Task: estimate the r²SCAN result for OsSi2P4 (Cc).
Answer: calculated density 5.37 g/cm^3, energy relative to competing phases 8 meV/atom and crystal binding energy relative to isolated atoms 4.83 eV/atom